Calculations on SnPbSe2 [Cm] with BEEF-vdW yield a calculated band-gap energy of 0.84 eV.
Calculations on ordered Cd0.25Zn0.75Se0.75Te0.25 [P3m1] (+1.5% uniaxial strain along [11-20], other dimensions held) with Stillinger-Weber (force field) yield a strain energy per atom of 2.031 meV per atom and a longitudinal stress in uniaxial tension (+) or compression (−) of 1.682 GPa.
With r2SCAN, we obtain for ordered Cd0.5Zn0.5S0.5Se0.5 [P6_3mc] (on the lattice of MgZnSSe) an average nearest-neighbor distance of 2.375 Å and a Cd-site bond length averaged over the 4 nearest neighbours of 2.509 Å.
Calculations on SrPt2GeAl [I-4m2] with MACE-MPA-0 (machine-learned potential) yield a V/N of 20.3 A^3/atom.
Calculations on KHBr2 [I4/mcm] with HSE06 yield a calculated band-gap energy of 5.71 eV.
With r2SCAN+rVV10, we obtain for GaRu3 [Fm-3m] a net magnetic moment μ of 0.65 μB per atom.
Calculations on PtNiCuAl3 [P4mm] with PBEsol yield a B0 of 165 GPa.
With r2SCAN, we obtain for Fr2TlGaCl6 [Fm-3m] (remark: without LO-TO splitting) a top zone-centre optical mode of 286 cm-1.
Calculations on In3Ru [P4_2/mnm] with HISS yield a calculated lowest direct bandgap of 1.186 eV.
With MVS, we obtain for BiLaCaTe [R3m] a hole effective mass (harmonic mean over directions) of 0.471 m0.
With LDA, we obtain for CrMo2W [F-43m] (-2.25% biaxial strain in the (001) plane) a strain energy per atom of 27.39 meV per atom and a mean biaxial stress (tension positive) of -14.22 GPa.
Calculations on GaBa3O4F [I4/mcm] with vdW-DF3-opt2 yield a me* of 0.40 m0.
With PBEsol, we obtain for SnIn7Pt4 [P-43m] a V/N of 21.7 A^3/atom.
Calculations on Li2RbAs [R-3m] with PBEsol yield a D_calc of 2.905 g/cm3, an average nearest-neighbor distance of 2.744 Å, an a-axis lattice constant of 4.440 Å, a lattice parameter c of 17.50 Å and an As-site bond length averaged over the 6 nearest neighbours of 2.582 Å.
Calculations on NbGaPb2O6 [P4/mmm] with MACE-MPA-0 (machine-learned potential) (remark: without LO-TO splitting) yield a top zone-centre optical mode of 672 cm-1.
With MS0, we obtain for Mg2Zn2SnPbO8 [C2/m] (remark: doubtful: it includes the strain energy of another functional's geometry) a heat of formation of -1.86 eV atom⁻¹.